Task: estimate the r²SCAN result for an O atom (bonded to 2 In, 1 Ga and 1 Zn; 3.14 Å from the defect) at an O vacancy holding two H (charge +2; as one H on metal and a hydroxyl; the missing O was bonded to 2 In and 1 Zn; nearest metals In at 2.0 Å, In at 2.3 Å, Zn at 2.7 Å, Ga at 3.4 Å and Ga at 3.6 Å) in amorphous InGaZnO4 (remark: not checked against measurements; a learned potential made the glass; the structure isn't a minimum in HSE06; without the cell's charged background, about 0.2 eV higher per unit of positive charge; with the core hole its sign may differ).
Answer: initial-state oxygen 1s core-electron binding energy minus its mean value in the film without defects 0.07 eV and initial-state oxygen 1s core-electron binding energy minus that of the same atom without the defect 0.13 eV